Relaxed structures from a DFT study of these cases:
- HfCl4 adsorbed on a full inhibitor layer of (dimethylamino)trimethylsilane (bound by SiMe3(NMe2) → SiC3H9* + C2H6N*; 1.2 per nm²) on W(110), with half a layer of O in threefold hollows (2×1)
- the reaction [C2H6N]* + HfCl4 → Cl* + [C2H6N]HfCl3* at a full inhibitor layer of (dimethylamino)trimethylsilane (bound by SiMe3(NMe2) → SiC3H9* + C2H6N*; 1.2 per nm²) on W(110), with half a layer of O in threefold hollows (2×1)
- the reaction HfCl4 → HfCl3* + Cl* at a full inhibitor layer of (dimethylamino)trimethylsilane (bound by SiMe3(NMe2) → SiC3H9* + C2H6N*; 1.2 per nm²) on W(110), with half a layer of O in threefold hollows (2×1)
- HfCl4 adsorbed on a full inhibitor layer of (dimethylamino)trimethylsilane (bound by SiMe3(NMe2) → SiC3H9* + C2H6N*; 1.2 per nm²), less one molecule per cell, on W(110), with half a layer of O in threefold hollows (2×1)
- the reaction HfCl4 → HfCl3* + Cl* at a full inhibitor layer of (dimethylamino)trimethylsilane (bound by SiMe3(NMe2) → SiC3H9* + C2H6N*; 1.2 per nm²), less one molecule per cell, on W(110), with half a layer of O in threefold hollows (2×1)

They can include metastable forms and reference structures, such as a clean host or a free molecule. Learned potentials proposed many of the starting structures, and made any amorphous part.

A slab (C10Cl4H30HfN2O12Si2W96), relaxed in r2SCAN+rVV10 with the first 48 atoms held:
157
Lattice="13.7798 0 0 -3.9889 12.308 0 0 0 27.5" pbc="T T F"
W 4.714 0.513 6
W 11.604 0.513 6
W 0.363 1.538 6
W 7.253 1.538 6
W 2.901 2.564 6
W 9.791 2.564 6
W 5.439 3.59 6
W 12.329 3.59 6
W 1.088 4.615 6
W 7.978 4.615 6
W 3.626 5.641 6
W 10.516 5.641 6
W -0.725 6.667 6
W 6.165 6.667 6
W 1.813 7.692 6
W 8.703 7.692 6
W -2.538 8.718 6
W 4.351 8.718 6
W 0 9.744 6
W 6.89 9.744 6
W 2.538 10.77 6
W 9.428 10.77 6
W -1.813 11.795 6
W 5.077 11.795 6
W 0 0 8.235
W 6.89 0 8.235
W 2.538 1.026 8.235
W 9.428 1.026 8.235
W 5.077 2.051 8.235
W 11.967 2.051 8.235
W 0.725 3.077 8.235
W 7.615 3.077 8.235
W 3.264 4.103 8.235
W 10.154 4.103 8.235
W -1.088 5.128 8.235
W 5.802 5.128 8.235
W 1.45 6.154 8.235
W 8.34 6.154 8.235
W 3.989 7.18 8.235
W 10.879 7.18 8.235
W -0.363 8.205 8.235
W 6.527 8.205 8.235
W 2.176 9.231 8.235
W 9.066 9.231 8.235
W -2.176 10.257 8.235
W 4.714 10.257 8.235
W 0.363 11.282 8.235
W 7.253 11.282 8.235
W 1.089 4.623 10.449
W -0.726 6.678 10.432
W 6.155 6.672 10.445
W 4.336 8.722 10.448
W 4.688 0.522 10.466
W 11.585 0.518 10.456
W 0.361 1.542 10.498
W 7.229 1.547 10.506
W 2.903 2.568 10.484
W 9.769 2.569 10.475
W 5.437 3.594 10.506
W 12.314 3.594 10.49
W 7.971 4.613 10.465
W 10.508 5.638 10.496
W 3.611 5.658 10.498
W 1.814 7.698 10.509
W 8.688 7.687 10.484
W -2.565 8.723 10.457
W 6.889 9.744 10.49
W -0.024 9.754 10.488
W 2.52 10.782 10.46
W 9.426 10.762 10.483
W -1.828 11.794 10.497
W 5.066 11.801 10.495
W 6.742 0.062 12.633
W 13.657 0.078 12.645
W 11.799 2.076 12.649
W 3.119 4.175 12.637
W -1.047 5.117 12.593
W 8.241 6.225 12.636
W -0.444 8.264 12.616
W 6.418 8.263 12.645
W 4.591 10.282 12.644
W 9.445 0.989 12.728
W 7.591 3.014 12.699
W 0.733 3.051 12.687
W 5.849 5.092 12.69
W 1.306 6.162 12.742
W 10.906 7.15 12.654
W 4.045 7.172 12.692
W 2.21 9.178 12.695
W 0.389 11.247 12.675
W 7.27 11.255 12.692
W 2.583 1.029 12.78
W 4.985 2.051 12.803
W 9.98 4.083 12.759
W 9.126 9.217 12.795
W -2.275 10.268 12.759
O 4.231 5.471 13.829
O 0.591 9.554 13.846
O 5.616 11.554 13.845
O 0.898 1.391 13.868
O -0.885 3.43 13.937
O 6.049 3.46 13.924
O 11.254 5.532 13.932
O 9.293 7.416 13.871
O 7.416 9.565 13.868
O -1.209 11.554 13.893
O 7.93 1.259 14.182
O 2.613 7.578 14.174
N 3.741 1.752 14.538
N 10.31 9.946 14.524
H 2.598 3.574 14.697
H 9.112 11.721 14.73
H -2.372 8.181 15.044
H 0.752 12.272 15.122
Cl 0.272 5.878 15.159
C 3.202 2.871 15.309
C 9.772 11.052 15.319
Cl 9.574 3.863 15.374
H 3.007 11.039 15.382
C -2.854 9.039 15.514
H 4.768 9.52 15.49
C 4.217 0.809 15.563
Hf 11.964 4.44 15.597
H 10.548 1.192 15.716
H 5.465 7.906 15.658
H -3.205 11.659 15.748
H 4.004 3.437 15.787
Si 8.055 0.946 15.885
Si 3.007 7.716 15.854
C 4.664 8.566 16.006
H 3.374 0.426 16.148
H 2.491 2.515 16.065
H 1.3 9.514 16.127
H -2.085 9.581 16.076
H 9.124 10.673 16.117
H 4.906 1.331 16.231
H 6.659 2.999 16.188
H 10.167 8.66 16.205
C 3.156 11.667 16.265
C 9.836 0.693 16.373
H 4.205 5.62 16.35
H 6.09 11.937 16.368
H 2.463 5.353 16.555
C 3.27 6.071 16.683
C 1.64 8.651 16.698
H 2.184 11.832 16.726
C 7.239 2.338 16.834
Cl 12.768 2.645 16.909
H 0.778 8.006 16.876
H 3.758 11.09 16.971
H 4.842 8.748 17.072
Cl 11.569 5.995 17.327
H 10 1.086 17.381
H 7.973 2.949 17.359
H 6.566 1.916 17.585
H 2.004 9.002 17.668
H 3.357 6.278 17.756

A slab (C10H30N2O12Si2W96), relaxed in r2SCAN+rVV10 with the first 48 atoms held:
152
Lattice="13.7798 0 0 -3.9889 12.308 0 0 0 25" pbc="T T F"
W 4.714 0.513 6
W 11.604 0.513 6
W 0.363 1.538 6
W 7.253 1.538 6
W 2.901 2.564 6
W 9.791 2.564 6
W 5.439 3.59 6
W 12.329 3.59 6
W 1.088 4.615 6
W 7.978 4.615 6
W 3.626 5.641 6
W 10.516 5.641 6
W -0.725 6.667 6
W 6.165 6.667 6
W 1.813 7.692 6
W 8.703 7.692 6
W -2.538 8.718 6
W 4.351 8.718 6
W 0 9.744 6
W 6.89 9.744 6
W 2.538 10.77 6
W 9.428 10.77 6
W -1.813 11.795 6
W 5.077 11.795 6
W 0 0 8.235
W 6.89 0 8.235
W 2.538 1.026 8.235
W 9.428 1.026 8.235
W 5.077 2.051 8.235
W 11.967 2.051 8.235
W 0.725 3.077 8.235
W 7.615 3.077 8.235
W 3.264 4.103 8.235
W 10.154 4.103 8.235
W -1.088 5.128 8.235
W 5.802 5.128 8.235
W 1.45 6.154 8.235
W 8.34 6.154 8.235
W 3.989 7.18 8.235
W 10.879 7.18 8.235
W -0.363 8.205 8.235
W 6.527 8.205 8.235
W 2.176 9.231 8.235
W 9.066 9.231 8.235
W -2.176 10.257 8.235
W 4.714 10.257 8.235
W 0.363 11.282 8.235
W 7.253 11.282 8.235
W 11.589 0.514 10.449
W 7.956 4.62 10.449
W -0.742 6.667 10.445
W 4.691 0.525 10.466
W 0.366 1.54 10.493
W 7.231 1.554 10.504
W 2.905 2.565 10.489
W 9.771 2.567 10.454
W 5.434 3.598 10.506
W 12.322 3.591 10.491
W 1.075 4.619 10.453
W 10.504 5.64 10.487
W 3.617 5.657 10.492
W 6.146 6.68 10.452
W 1.807 7.702 10.498
W 8.687 7.687 10.487
W -2.565 8.715 10.469
W 4.335 8.727 10.458
W 6.886 9.745 10.497
W -0.025 9.752 10.488
W 2.526 10.785 10.465
W 9.426 10.759 10.48
W -1.824 11.792 10.499
W 5.068 11.803 10.496
W 6.743 0.061 12.633
W 13.664 0.077 12.631
W 11.832 2.098 12.649
W 3.131 4.186 12.635
W 1.311 6.194 12.645
W 8.217 6.21 12.639
W -0.467 8.229 12.639
W 9.456 1.017 12.699
W 0.75 3.055 12.698
W 7.622 3.059 12.698
W 10.027 4.147 12.655
W -1.044 5.102 12.705
W 5.832 5.099 12.696
W 10.894 7.127 12.682
W 4.025 7.179 12.712
W 6.415 8.269 12.656
W 2.204 9.184 12.692
W 4.59 10.293 12.671
W 0.389 11.231 12.678
W 7.266 11.268 12.69
W 2.598 1.017 12.784
W 5.008 2.051 12.795
W 9.114 9.212 12.796
W -2.282 10.258 12.757
O 0.571 9.531 13.844
O 0.91 1.384 13.87
O -0.91 3.376 13.851
O 6.05 3.467 13.916
O 11.083 5.416 13.851
O 4.209 5.476 13.853
O 9.258 7.405 13.876
O 7.408 9.575 13.877
O -1.203 11.539 13.898
O 5.625 11.597 13.857
O 7.98 1.388 14.148
O 2.446 7.48 14.112
N 3.798 1.712 14.549
N 10.311 9.92 14.532
H 2.61 3.486 14.71
H 9.134 11.701 14.733
H -2.402 8.14 15.053
H 0.832 12.234 15.111
C 3.264 2.83 15.32
C 9.784 11.03 15.327
C -2.869 9.007 15.523
C 4.299 0.768 15.564
H 10.745 0.785 15.729
H 10.566 2.549 15.724
H 4.069 3.442 15.74
Si 8.333 1.431 15.824
Si 2.564 7.502 15.823
H -3.185 11.63 15.752
H 4.987 6.953 15.917
H 4.736 8.703 15.886
H 0.971 5.605 15.969
C 10.162 1.617 16.128
H 2.607 2.474 16.123
H 7.902 3.836 16.13
H -2.092 9.541 16.081
H 1.828 9.854 16.115
H 9.135 10.656 16.128
H 4.294 11.299 16.093
H 3.469 0.378 16.163
H 5 1.286 16.226
H 10.145 8.647 16.217
H 2.636 5.077 16.254
C 4.348 7.76 16.28
H 0.47 8.747 16.31
H 6.413 2.939 16.377
C 1.92 5.875 16.442
H 2.689 11.971 16.408
C 1.533 8.883 16.514
C 7.487 2.917 16.554
C 3.757 12.133 16.551
H 10.312 1.641 17.214
H 4.434 7.797 17.371
H 1.752 5.931 17.521
H 7.667 2.933 17.633
H 1.679 8.9 17.599
H 3.955 12.116 17.627

A slab (C10Cl4H30HfN2O12Si2W96), relaxed in r2SCAN+rVV10 with the first 48 atoms held:
157
Lattice="13.7798 0 0 -3.9889 12.308 0 0 0 27.5" pbc="T T F"
W 4.714 0.513 6
W 11.604 0.513 6
W 0.363 1.538 6
W 7.253 1.538 6
W 2.901 2.564 6
W 9.791 2.564 6
W 5.439 3.59 6
W 12.329 3.59 6
W 1.088 4.615 6
W 7.978 4.615 6
W 3.626 5.641 6
W 10.516 5.641 6
W -0.725 6.667 6
W 6.165 6.667 6
W 1.813 7.692 6
W 8.703 7.692 6
W -2.538 8.718 6
W 4.351 8.718 6
W 0 9.744 6
W 6.89 9.744 6
W 2.538 10.77 6
W 9.428 10.77 6
W -1.813 11.795 6
W 5.077 11.795 6
W 0 0 8.235
W 6.89 0 8.235
W 2.538 1.026 8.235
W 9.428 1.026 8.235
W 5.077 2.051 8.235
W 11.967 2.051 8.235
W 0.725 3.077 8.235
W 7.615 3.077 8.235
W 3.264 4.103 8.235
W 10.154 4.103 8.235
W -1.088 5.128 8.235
W 5.802 5.128 8.235
W 1.45 6.154 8.235
W 8.34 6.154 8.235
W 3.989 7.18 8.235
W 10.879 7.18 8.235
W -0.363 8.205 8.235
W 6.527 8.205 8.235
W 2.176 9.231 8.235
W 9.066 9.231 8.235
W -2.176 10.257 8.235
W 4.714 10.257 8.235
W 0.363 11.282 8.235
W 7.253 11.282 8.235
W 1.085 4.621 10.444
W -0.731 6.682 10.444
W 6.154 6.674 10.441
W 4.34 8.725 10.444
W 4.686 0.528 10.457
W 11.589 0.517 10.461
W 0.359 1.545 10.5
W 7.23 1.546 10.5
W 2.905 2.569 10.485
W 9.773 2.562 10.47
W 5.438 3.593 10.5
W 12.314 3.593 10.496
W 7.966 4.608 10.46
W 10.511 5.637 10.497
W 3.615 5.657 10.492
W 1.807 7.703 10.509
W 8.687 7.686 10.479
W -2.561 8.718 10.466
W 6.891 9.747 10.491
W -0.027 9.759 10.488
W 2.521 10.782 10.452
W 9.426 10.762 10.484
W -1.83 11.793 10.499
W 5.069 11.803 10.496
W 6.741 0.056 12.62
W 13.652 0.092 12.643
W 3.128 4.195 12.641
W -1.053 5.136 12.641
W 8.217 6.234 12.617
W 4.589 10.29 12.644
W 9.438 0.987 12.732
W 11.799 2.122 12.682
W 7.578 3.006 12.689
W 0.748 3.072 12.692
W 5.847 5.092 12.687
W 1.373 6.168 12.682
W 10.856 7.125 12.659
W 4.059 7.185 12.687
W -0.485 8.243 12.669
W 6.418 8.273 12.651
W 2.208 9.184 12.679
W 0.384 11.238 12.664
W 7.269 11.267 12.694
W 2.582 1.026 12.775
W 4.982 2.04 12.801
W 9.988 4.077 12.752
W 9.115 9.217 12.794
W -2.274 10.239 12.767
O 4.247 5.484 13.841
O 0.61 9.584 13.849
O 0.905 1.402 13.863
O 6.041 3.458 13.917
O 11.173 5.486 13.935
O 9.261 7.419 13.874
O 7.403 9.573 13.872
O -1.221 11.544 13.88
O 5.616 11.551 13.85
O -0.804 3.461 13.99
O 2.606 7.576 14.139
O 7.89 1.214 14.174
N 3.75 1.714 14.54
N 10.289 9.955 14.526
H 2.667 3.564 14.724
Cl -0.022 6.538 14.693
H 9.115 11.752 14.71
H -2.479 8.15 15.083
H 0.749 12.219 15.101
C 3.219 2.82 15.33
Cl 9.158 3.952 15.291
H 2.987 10.934 15.306
C 9.768 11.08 15.305
Hf 11.591 4.029 15.42
C -2.909 9.042 15.532
C 4.197 0.74 15.55
H 4.787 9.259 15.624
H 10.436 1.129 15.682
H 5.353 7.591 15.742
H -3.201 11.681 15.728
Si 2.883 7.616 15.847
Si 7.965 0.863 15.87
H 4.025 3.341 15.853
H 3.338 0.337 16.095
H 2.476 2.462 16.054
C 4.6 8.298 16.104
H 1.19 9.451 16.076
H -2.111 9.562 16.076
H 9.113 10.724 16.108
H 6.481 2.851 16.233
H 10.099 8.722 16.239
C 3.119 11.546 16.205
H 4.86 1.241 16.256
H 2 5.312 16.27
H 3.773 5.374 16.34
C 9.74 0.669 16.383
H 6.02 11.92 16.432
C 2.858 5.911 16.58
C 1.572 8.637 16.689
H 2.145 11.662 16.676
Cl 12.581 2.379 16.817
C 7.106 2.206 16.853
H 3.748 10.973 16.891
H 0.729 8.006 16.976
Cl 11.639 5.717 17.08
H 4.762 8.425 17.18
H 9.914 1.121 17.362
H 7.827 2.842 17.366
H 6.477 1.743 17.617
H 1.997 9.062 17.602
H 2.798 6.024 17.667

A slab (C10Cl4H30HfN2O12Si2W96), relaxed in r2SCAN+rVV10 with the first 48 atoms held:
157
Lattice="13.7798 0 0 -3.9889 12.308 0 0 0 27.5" pbc="T T F"
W 4.714 0.513 6
W 11.604 0.513 6
W 0.363 1.538 6
W 7.253 1.538 6
W 2.901 2.564 6
W 9.791 2.564 6
W 5.439 3.59 6
W 12.329 3.59 6
W 1.088 4.615 6
W 7.978 4.615 6
W 3.626 5.641 6
W 10.516 5.641 6
W -0.725 6.667 6
W 6.165 6.667 6
W 1.813 7.692 6
W 8.703 7.692 6
W -2.538 8.718 6
W 4.351 8.718 6
W 0 9.744 6
W 6.89 9.744 6
W 2.538 10.77 6
W 9.428 10.77 6
W -1.813 11.795 6
W 5.077 11.795 6
W 0 0 8.235
W 6.89 0 8.235
W 2.538 1.026 8.235
W 9.428 1.026 8.235
W 5.077 2.051 8.235
W 11.967 2.051 8.235
W 0.725 3.077 8.235
W 7.615 3.077 8.235
W 3.264 4.103 8.235
W 10.154 4.103 8.235
W -1.088 5.128 8.235
W 5.802 5.128 8.235
W 1.45 6.154 8.235
W 8.34 6.154 8.235
W 3.989 7.18 8.235
W 10.879 7.18 8.235
W -0.363 8.205 8.235
W 6.527 8.205 8.235
W 2.176 9.231 8.235
W 9.066 9.231 8.235
W -2.176 10.257 8.235
W 4.714 10.257 8.235
W 0.363 11.282 8.235
W 7.253 11.282 8.235
W -0.744 6.666 10.439
W -2.554 8.718 10.446
W 4.33 8.72 10.445
W 4.692 0.515 10.457
W 11.589 0.516 10.487
W 0.36 1.539 10.514
W 7.235 1.555 10.501
W 2.908 2.556 10.482
W 9.772 2.569 10.46
W 5.437 3.591 10.496
W 12.32 3.592 10.5
W 1.072 4.617 10.451
W 7.964 4.636 10.47
W 3.624 5.649 10.489
W 10.493 5.654 10.512
W 6.153 6.68 10.464
W 1.808 7.697 10.493
W 8.697 7.701 10.501
W -0.006 9.742 10.479
W 6.871 9.743 10.486
W 2.531 10.781 10.466
W 9.404 10.783 10.452
W -1.833 11.791 10.485
W 5.075 11.8 10.502
W 6.739 0.036 12.624
W 3.125 4.181 12.625
W 1.304 6.189 12.628
W -0.476 8.226 12.648
W 6.385 8.285 12.612
W -2.303 10.318 12.627
W 13.731 0.014 12.712
W 9.416 1.027 12.721
W 11.787 2.103 12.689
W 0.744 3.046 12.695
W 7.621 3.048 12.686
W 10.043 4.14 12.668
W -1.053 5.11 12.702
W 5.822 5.115 12.709
W 8.224 6.184 12.728
W 4.015 7.182 12.707
W 10.918 7.169 12.7
W 2.198 9.18 12.687
W 9.086 9.231 12.657
W 4.599 10.288 12.675
W 0.404 11.217 12.679
W 2.612 1.018 12.777
W 5.019 2.029 12.778
W 7.25 11.268 12.755
O 4.176 5.461 13.824
O 0.553 9.516 13.85
O 0.967 1.394 13.881
O -0.892 3.415 13.853
O 6.033 3.431 13.884
O 11.079 5.45 13.856
O -1.235 11.499 13.854
O 5.563 11.592 13.87
O 9.356 7.599 13.982
O 7.531 9.453 13.995
O 2.42 7.451 14.087
O 8.052 1.537 14.216
N 3.815 1.669 14.535
Cl 12.279 0.226 14.695
H 2.644 3.457 14.733
Cl 7.008 6.085 14.923
H 0.872 12.189 15.074
C 3.279 2.775 15.332
C 4.274 0.679 15.533
H -2.455 8.537 15.648
H 9.961 3.687 15.66
H 10.873 2.173 15.805
H 4.087 3.365 15.774
Si 2.273 7.534 15.808
H -0.2 7.741 15.77
Hf 8.458 8.417 15.761
Si 8.371 1.792 15.892
H 0.282 6.043 15.879
H 3.656 9.571 15.946
H 1.93 9.986 15.935
H -2 10.229 15.884
H 3.415 0.229 16.041
H 2.614 2.401 16.118
C 9.978 2.698 16.131
H 6.078 2.751 16.244
C 0.524 7.055 16.215
H 4.909 1.169 16.274
H 4.505 6.573 16.307
C 2.668 9.274 16.307
C -2.599 9.406 16.297
H 5.165 11.774 16.293
H 3.252 5.326 16.352
N 9.775 9.777 16.377
H 7.338 3.933 16.534
H 3.424 11.92 16.52
C 3.473 6.365 16.595
C 8.369 0.116 16.681
C 7.073 2.882 16.656
H -3.661 11.809 16.817
Cl 6.493 9.024 16.941
Cl 9.379 6.683 17.116
H 10.073 2.882 17.208
C 9.588 10.939 17.226
H 0.384 7.083 17.3
H -2.211 9.141 17.289
H 8.531 11.189 17.314
H 2.696 9.339 17.399
H 7.039 2.668 17.729
H 3.399 6.486 17.68
H 8.508 0.219 17.761
H 9.984 10.742 18.231

A slab (C8ClH24NO12Si2W96), relaxed in r2SCAN+rVV10 with the first 48 atoms held:
144
Lattice="13.7798 0 0 -3.9889 12.308 0 0 0 27.5" pbc="T T F"
W 4.714 0.513 6
W 11.604 0.513 6
W 0.363 1.538 6
W 7.253 1.538 6
W 2.901 2.564 6
W 9.791 2.564 6
W 5.439 3.59 6
W 12.329 3.59 6
W 1.088 4.615 6
W 7.978 4.615 6
W 3.626 5.641 6
W 10.516 5.641 6
W -0.725 6.667 6
W 6.165 6.667 6
W 1.813 7.692 6
W 8.703 7.692 6
W -2.538 8.718 6
W 4.351 8.718 6
W 0 9.744 6
W 6.89 9.744 6
W 2.538 10.77 6
W 9.428 10.77 6
W -1.813 11.795 6
W 5.077 11.795 6
W 0 0 8.235
W 6.89 0 8.235
W 2.538 1.026 8.235
W 9.428 1.026 8.235
W 5.077 2.051 8.235
W 11.967 2.051 8.235
W 0.725 3.077 8.235
W 7.615 3.077 8.235
W 3.264 4.103 8.235
W 10.154 4.103 8.235
W -1.088 5.128 8.235
W 5.802 5.128 8.235
W 1.45 6.154 8.235
W 8.34 6.154 8.235
W 3.989 7.18 8.235
W 10.879 7.18 8.235
W -0.363 8.205 8.235
W 6.527 8.205 8.235
W 2.176 9.231 8.235
W 9.066 9.231 8.235
W -2.176 10.257 8.235
W 4.714 10.257 8.235
W 0.363 11.282 8.235
W 7.253 11.282 8.235
W 7.964 4.629 10.45
W -0.742 6.666 10.446
W 6.143 6.676 10.445
W 4.693 0.52 10.465
W 11.597 0.513 10.48
W 0.367 1.536 10.511
W 7.233 1.557 10.506
W 2.905 2.558 10.483
W 9.771 2.567 10.454
W 5.438 3.598 10.503
W 12.32 3.591 10.497
W 1.072 4.621 10.451
W 10.507 5.646 10.498
W 3.616 5.652 10.488
W 1.807 7.703 10.498
W 8.692 7.697 10.492
W -2.555 8.714 10.451
W 4.331 8.723 10.454
W -0.007 9.744 10.483
W 6.872 9.744 10.488
W 2.53 10.787 10.467
W 9.405 10.772 10.471
W -1.839 11.792 10.491
W 5.076 11.801 10.503
W 6.743 0.053 12.634
W 3.125 4.179 12.625
W 1.314 6.193 12.636
W 6.4 8.252 12.636
W -2.3 10.295 12.636
W 13.717 0.002 12.744
W 9.443 1.027 12.712
W 11.81 2.125 12.65
W 0.747 3.042 12.692
W 7.626 3.07 12.697
W 10.039 4.144 12.662
W -1.043 5.115 12.708
W 5.83 5.099 12.688
W 8.216 6.204 12.658
W 4.021 7.173 12.71
W 10.918 7.16 12.703
W -0.462 8.227 12.653
W 2.212 9.185 12.697
W 9.084 9.19 12.697
W 4.602 10.3 12.675
W 0.402 11.222 12.679
W 2.603 1.019 12.782
W 5.006 2.042 12.792
W 7.27 11.279 12.754
O -0.9 3.393 13.847
O 4.204 5.457 13.839
O 9.261 7.479 13.848
O 0.562 9.525 13.843
O 0.954 1.408 13.892
O 6.035 3.468 13.899
O 11.07 5.433 13.852
O 7.438 9.482 13.855
O -1.242 11.496 13.853
O 5.577 11.601 13.872
O 2.446 7.469 14.108
O 7.984 1.461 14.162
N 3.803 1.684 14.546
H 2.618 3.457 14.709
Cl 8.486 12.108 14.857
H 0.836 12.197 15.1
C 3.249 2.791 15.327
C 4.256 0.701 15.552
H 10.244 3.136 15.735
H 10.762 1.445 15.784
Si 8.266 1.639 15.849
H 4.041 3.398 15.777
Si 2.515 7.451 15.829
H 4.898 8.121 15.913
H 1.882 5.057 16.001
H 0.457 6.098 16.03
H 2.306 9.897 16.006
H 3.397 0.271 16.075
H 2.572 2.418 16.103
H 7.482 3.963 16.13
H 4.745 6.367 16.075
C 10.023 2.152 16.157
H 4.576 11.533 16.229
H 4.904 1.198 16.28
H 0.742 9.135 16.302
H 6.134 2.866 16.382
C 1.49 6.004 16.376
C 4.294 7.321 16.352
H 2.874 11.985 16.394
C 7.2 2.994 16.548
C 1.814 9.042 16.475
C 3.897 12.298 16.61
H 10.159 2.229 17.242
H 4.351 7.43 17.439
H 1.471 5.951 17.469
H 7.383 3.028 17.627
H 2.006 9.097 17.551
H 7.995 0.04 17.697

A slab (C5Cl4H15HfNO12SiW96), relaxed in r2SCAN+rVV10 with the first 48 atoms held:
135
Lattice="13.7798 0 0 -3.9889 12.308 0 0 0 25" pbc="T T F"
W 4.714 0.513 6
W 11.604 0.513 6
W 0.363 1.538 6
W 7.253 1.538 6
W 2.901 2.564 6
W 9.791 2.564 6
W 5.439 3.59 6
W 12.329 3.59 6
W 1.088 4.615 6
W 7.978 4.615 6
W 3.626 5.641 6
W 10.516 5.641 6
W -0.725 6.667 6
W 6.165 6.667 6
W 1.813 7.692 6
W 8.703 7.692 6
W -2.538 8.718 6
W 4.351 8.718 6
W 0 9.744 6
W 6.89 9.744 6
W 2.538 10.77 6
W 9.428 10.77 6
W -1.813 11.795 6
W 5.077 11.795 6
W 0 0 8.235
W 6.89 0 8.235
W 2.538 1.026 8.235
W 9.428 1.026 8.235
W 5.077 2.051 8.235
W 11.967 2.051 8.235
W 0.725 3.077 8.235
W 7.615 3.077 8.235
W 3.264 4.103 8.235
W 10.154 4.103 8.235
W -1.088 5.128 8.235
W 5.802 5.128 8.235
W 1.45 6.154 8.235
W 8.34 6.154 8.235
W 3.989 7.18 8.235
W 10.879 7.18 8.235
W -0.363 8.205 8.235
W 6.527 8.205 8.235
W 2.176 9.231 8.235
W 9.066 9.231 8.235
W -2.176 10.257 8.235
W 4.714 10.257 8.235
W 0.363 11.282 8.235
W 7.253 11.282 8.235
W -0.74 6.683 10.432
W 6.148 6.668 10.447
W 4.695 0.521 10.453
W 11.595 0.52 10.469
W 7.246 1.539 10.49
W 0.339 1.556 10.507
W 2.885 2.573 10.454
W 9.79 2.561 10.47
W 5.432 3.592 10.494
W 12.315 3.604 10.52
W 1.08 4.623 10.457
W 7.965 4.608 10.454
W 3.616 5.649 10.496
W 10.515 5.647 10.491
W 1.806 7.7 10.498
W 8.687 7.686 10.488
W -2.559 8.73 10.473
W 4.332 8.723 10.455
W 6.891 9.741 10.496
W -0.029 9.761 10.502
W 2.517 10.774 10.451
W 9.429 10.76 10.477
W -1.823 11.809 10.505
W 5.069 11.795 10.493
W 6.752 0.027 12.643
W 13.669 0.043 12.628
W 1.32 6.22 12.647
W 8.217 6.219 12.621
W -0.453 8.242 12.645
W 2.572 1.004 12.705
W 9.425 0.957 12.689
W 4.952 2.095 12.657
W 7.628 3.048 12.704
W 0.771 3.062 12.716
W 3.148 4.144 12.658
W 10.038 4.088 12.692
W -1.012 5.138 12.665
W 5.829 5.115 12.69
W 10.897 7.115 12.667
W 4.023 7.175 12.702
W 6.412 8.255 12.657
W 2.187 9.214 12.698
W 4.58 10.279 12.663
W 7.28 11.232 12.685
W 0.375 11.264 12.708
W 11.805 2.051 12.797
W 9.142 9.21 12.807
W -2.275 10.265 12.796
O 7.794 1.293 13.838
O 0.936 1.354 13.848
O 5.977 3.397 13.842
O 4.193 5.451 13.84
O 5.632 11.564 13.841
O 9.272 7.401 13.862
O 7.416 9.538 13.87
O 0.553 9.554 13.859
O -1.218 11.656 13.913
O -0.751 3.504 13.992
O 11.188 5.471 13.956
O 2.465 7.489 14.096
N 10.343 9.887 14.557
H 9.184 11.675 14.758
Cl 8.965 4.005 15.021
H -2.356 8.104 15.061
Cl 11.514 1.499 15.283
Hf 11.538 4.008 15.422
C 9.792 10.981 15.361
C -2.843 8.954 15.539
H 5.188 7.788 15.718
H 2.138 5.091 15.816
Si 2.707 7.51 15.824
H 4.38 9.366 15.76
H -3.191 11.558 15.84
C 4.343 8.341 16.137
H -2.085 9.484 16.125
H 9.102 10.593 16.118
Cl -0.602 5.602 16.165
H 10.162 8.571 16.211
H 0.357 8.186 16.255
H 1.445 9.579 16.318
H 3.77 5.373 16.43
C 2.748 5.756 16.43
C 1.345 8.522 16.568
H 4.491 8.386 17.221
H 2.35 5.707 17.447
Cl 10.905 3.757 17.694
H 1.4 8.419 17.656
